Simulation summary

Within RPBE//rev-vdW-DF2, the surface reaction Al(N(CH3)2)I2(ads) → Al(N(CH3)2)I(ads) + I(ads) on aluminum-terminated Al3Ti(110) is found to have an activation barrier from the adsorbed reactant of 0.04 eV and an energy of the transition state relative to the gas-phase reactant of -1.31 eV.